| crystal | symmetry | case | method | result |
|---|---|---|---|---|
| La2RuIr3 | P63/mmc | 193Ir Mössbauer parameters | r2SCAN | isomer shift against Ir metal (Ir) 1.25 mm/s |
| Nd3DyS6 | R-3 | - | r²SCAN+rVV10 | mean electron mass 1.70 m_e |